{"compound": "trigonal WV3N4", "space_group": "P3m1, trigonal", "method": "PBEsol", "DOS near EF (about ±0.2 eV) [states/eV per atom]": 0.614, "G_VRH [GPa]": 61.49, "Hill-averaged Young's modulus [GPa]": 171.4, "stiffness matrix element C11 [GPa]": 339.4, "stiffness matrix element C12 [GPa]": 183.9, "stiffness matrix element C13 [GPa]": 228.8}
{"compound": "orthorhombic TiV2C", "space_group": "Cmcm, orthorhombic", "method": "HISS+SOC", "DOS near EF (about ±0.2 eV) [states/eV per atom]": 0.444}
{"compound": "Cu3Au-type TiIr3", "system": "+1% biaxial strain parallel to (111)", "method": "optB88-vdW", "DOS near EF (about ±0.2 eV) [states/eV per atom]": 0.707, "average vF [10⁵ m/s]": 4.722}
{"compound": "trigonal Rh3Ag2Sb", "space_group": "P-3m1, trigonal", "method": "PBEsol", "DOS near EF (about ±0.2 eV) [states/eV per atom]": 0.880, "G_VRH [GPa]": 51.65, "Hill-averaged Young's modulus [GPa]": 142.0, "stiffness matrix element C11 [GPa]": 298.9, "stiffness matrix element C12 [GPa]": 154.4, "stiffness matrix element C13 [GPa]": 115.3}
{"compound": "orthorhombic In2B3As2Sb3", "space_group": "Imm2, orthorhombic", "method": "PBEsol", "DOS near EF (about ±0.2 eV) [states/eV per atom]": 0.204}
{"compound": "trigonal LaZrCo2Si2", "space_group": "P-3m1, trigonal", "method": "OFR2", "DOS near EF (about ±0.2 eV) [states/eV per atom]": 0.775}
{"compound": "trigonal InSnSb", "space_group": "P3m1, trigonal", "system": "uniaxial strain ε = -1.5% along [0001]", "method": "HSEsol+SOC", "DOS near EF (about ±0.2 eV) [states/eV per atom]": 0.306, "energy relative to the unstrained structure [meV atom⁻¹]": 0.910, "uniaxial tensile stress (negative in compression) [GPa]": -0.556}
{"compound": "TaPt2", "space_group": "I4/mmm", "method": "PBEsol", "DOS near EF (about ±0.2 eV) [states/eV per atom]": 0.411, "average vF [10⁵ m/s]": 5.143, "G_VRH [GPa]": 75.04, "Hill-averaged Young's modulus [GPa]": 206.5, "stiffness matrix element C11 [GPa]": 322.6, "stiffness matrix element C12 [GPa]": 299.4}
{"compound": "tetragonal ordered Sr1.5Ca0.5Mg", "space_group": "P4/mmm, tetragonal", "method": "PBEsol", "DOS near EF (about ±0.2 eV) [states/eV per atom]": 0.957, "G_VRH [GPa]": 10.72, "Hill-averaged Young's modulus [GPa]": 26.88, "stiffness matrix element C11 [GPa]": 26.53, "stiffness matrix element C12 [GPa]": 13.93, "stiffness matrix element C13 [GPa]": 14.80}
{"compound": "tetragonal CaAu2In2", "space_group": "I4/mmm, tetragonal", "method": "optB86b-vdW", "DOS near EF (about ±0.2 eV) [states/eV per atom]": 0.499}
{"compound": "rhombohedral YZn2Al", "space_group": "R-3m, rhombohedral", "method": "optB88-vdW", "DOS near EF (about ±0.2 eV) [states/eV per atom]": 0.530, "average vF [10⁵ m/s]": 6.176}
{"compound": "trigonal Cu2TiAs2", "space_group": "P-3m1, trigonal", "system": "cell parameters taken from Cu2HfAs2", "method": "HSE12s", "DOS near EF (about ±0.2 eV) [states/eV per atom]": 0.179}
{"compound": "TaW2Mo", "space_group": "Imm2", "method": "r2SCAN", "DOS near EF (about ±0.2 eV) [states/eV per atom]": 0.357, "average vF [10⁵ m/s]": 8.074}
{"compound": "tetragonal CoRh2Ir", "space_group": "I-4m2, tetragonal", "method": "AM05", "DOS near EF (about ±0.2 eV) [states/eV per atom]": 1.311, "average vF [10⁵ m/s]": 3.543, "spin polarisation in the vicinity of the Fermi level [%]": -14.73, "maximum local spin moment [Bohr magnetons]": 1.631}
{"compound": "tetragonal HgCu4", "space_group": "I4/m, tetragonal", "system": "uniaxial strain ε = +1% along [110]", "method": "SG4", "DOS near EF (about ±0.2 eV) [states/eV per atom]": 0.286, "energy relative to the unstrained structure [meV atom⁻¹]": 0.223, "uniaxial tensile stress (negative in compression) [GPa]": 0.778}
{"compound": "orthorhombic TaPt", "space_group": "Cmcm, orthorhombic", "method": "BEEF-vdW", "DOS near EF (about ±0.2 eV) [states/eV per atom]": 0.982, "average vF [10⁵ m/s]": 3.367, "G_VRH [GPa]": 48.92, "Hill-averaged Young's modulus [GPa]": 136.9, "Poisson's ratio (Hill)": 0.400, "longitudinal acoustic velocity (polycrystalline average) [km s⁻¹]": 3.989}